Calculated properties

CdI2-type HfSe$_2$, -0.8% (0001) biaxial strain by optB88-vdW → strain energy 1.508 meV/atom, mean biaxial stress (tension positive) -1.221 GPa